DFT results

Formula; Space group; Functional; Result; lab value
Al5N4P; Imm2, orthorhombic; AM05; D(E) averaged from about 0.4 eV below to about 0.4 eV above EF 0.079 states/eV per atom; -
Ba-Cd-Sn compound BaCdSn; Cmcm, orthorhombic; DFT (PBEsol); "D(E) averaged from about 0.4 eV below to about 0.4 eV above EF 0.351 states/eV per atom; highest Gamma-point phonon wavenumber of the calculated cell 154.9 1/cm"; -
V-Fe compound VFe; C2/c, monoclinic; DFT (PBEsol); "D(E) averaged from about 0.4 eV below to about 0.4 eV above EF 1.139 states/eV per atom; spin polarization P close to the Fermi level 21.62 %; highest Gamma-point phonon wavenumber of the calculated cell 333.0 1/cm; maximum local spin moment 1.011 Bohr magnetons"; VFe (Pm-3m): ordered moment = 0.9 μB (for Fe, ordered alloy, sublattice average, slight atomic disorder, neutron diffraction)
hafnium oxide (Hf2O); Pnnm, orthorhombic; r2SCAN meta-GGA; "D(E) averaged from about 0.4 eV below to about 0.4 eV above EF 0.317 states/eV per atom; highest Gamma-point phonon wavenumber of the calculated cell 448.3 1/cm"; -